Calculated properties

amorphous SiO₂ with 4.1 OH/nm², reaction O-H* + Ir(MeCp)(chd) → O-Ir(chd)* + MeCpH (Ir(MeCp)(chd) = (1,3-cyclohexadiene)(methylcyclopentadienyl)iridium), simulation cell cross-section 1.45 nm² by optB88-vdW//r²SCAN+rVV10 (remark: r2SCAN+rVV10 missed its lab check on barriers; a lower path may exist; one patch of a glass that a learned potential made; the slab has a lower form) -> activation barrier (from the adsorbed state) 1.67 eV, transition-state energy (relative to the separated reactants) 0.37 eV
clean TiN(100) surface, reaction Mo(CO)6 → Mo(CO)5* + CO* at a full inhibitor layer of 1,3-dimethylimidazol-2-ylidene (bound by IMe → C5H7N2* + ½ H2; 3.4 per nm²), simulation cell cross-section 1.78 nm² by optB88-vdW//r²SCAN+rVV10 (remark: not checked against measurements; an unconfirmed saddle; its electronic state is in doubt; the adsorbed precursor is ionized, so this holds only at about one per cell) -> activation barrier (from the adsorbed state) 0.61 eV
chlorinated monoclinic HfO2(-111), with 2.3 terminal Cl and 6.9 bridging Cl per nm², reaction Cl* + aniline → NHPh* + HCl, 1.31 nm² cell by optB88-vdW//r²SCAN+rVV10 (remark: r2SCAN+rVV10 missed its lab check on barriers; a lower path may exist; includes the strain of a crowded layer; the saddle may be that of another motion) -> activation barrier (from the adsorbed state) 1.54 eV, transition-state energy (relative to the separated reactants) 0.79 eV
β-Si3N4(0001) with 6.0 OH and 6.0 NH per nm², carrying the product of O-H* + MoCp2H2 → O-MoH(C5H5)2* + H2, reaction MoH(C5H5)2* + H2 → MoH2(C5H5)* + CpH, 1.50 nm² cell by rev-vdW-DF2//r²SCAN+rVV10 (remark: not checked against measurements; the slab has a lower form) -> activation barrier (from the adsorbed state) 2.04 eV, transition-state energy (relative to the separated reactants) 1.97 eV, reaction energy (from the separated reactants to the separated products) 1.53 eV
clean Ru(0001), reaction Ir(MeCp)(chd) → Ir(MeCp)* + chd* (Ir(MeCp)(chd) = (1,3-cyclohexadiene)(methylcyclopentadienyl)iridium), simulation cell cross-section 1.01 nm² by rev-vdW-DF2//r²SCAN+rVV10 (remark: r2SCAN+rVV10 missed its lab check on barriers; crowded by its periodic images; the adsorbed molecule has a nearly broken bond; the saddle covers only part of the step) -> activation barrier (from the adsorbed state) 1.37 eV
amorphous Al₂O₃ with 7.2 OH/nm², reaction acetone → acetone* (bound by its C and its O, with one of the surface's OH pulled off it and onto the C in the product's settled form), simulation cell cross-section 1.11 nm² by ωB97M-V//r²SCAN+rVV10 (remark: r2SCAN+rVV10 missed its lab check on barriers; a lower path may exist; includes a surface proton's move; one patch of a glass that a learned potential made; the slab has a lower form) -> activation barrier (from the adsorbed state) 1.19 eV